DFT results

## Pm-3m LaZn(100) on Fm-3m GeTe(100)
r2SCAN+rVV10 results
shortest interfacial contact distance: 2.48 angstrom
interfacial dipole: -0.23 eV

## Pnma Fe₃C(011) on R3̄c LaAlO₃(112̄0)
r2SCAN+rVV10 results
shortest interfacial contact distance: 2.01 angstrom
interfacial dipole: 0.38 eV